crystal & space group & system & method & calculated band gap [eV] & experiment \\
\hline
cassiterite (SnO2) & - & (001) biaxial strain, ε = +1% & PBEsol+D3(BJ) & 0.51 & unstrained SnO2 (rutile, P42/mnm): band gap 3.5 eV \\
Zn2Cd2Se2TeS & #143 & - & r2SCAN0 & 2.99 & - \\
TaReS4 & P-6m2 & - & rev-vdW-DF2 & 0.00 & - \\
Sc2GeTiO7 & #8 & - & DFT (r2SCAN) & 4.66 & - \\
2H-MnBaO3 & #194 & - & hybrid DFT (HSE06) & 2.88 & - \\
GaKSe2 & #122 & +2.4% biaxial strain parallel to (001), zero out-of-plane strain & GLLB-SC & 3.07 & - \\
GeSi2O6 & #21 & uniaxial [100] strain of -1% & DFT (r2SCAN) & 5.40 & - \\
Al2Ca & #139 & keeping the CaCd2 lattice & DFT (PBE) & 0.00 & - \\